Simulation summary

When the Rh-Al-Ga compound Rh2AlGa (space group Fm-3m) (superlattice, 1/1 stacking) is calculated with PBEsol, the energy of formation is -0.9 eV per atom.

We ran PBEsol on Nb2Fe3Pt3 (space group Pmmm) and found that its density of states within about 0.4 eV of the Fermi level is 0.736 states/eV per atom, its spin polarisation near the Fermi level is -45.12 % and its largest spin moment on one atom is 2.274 μB.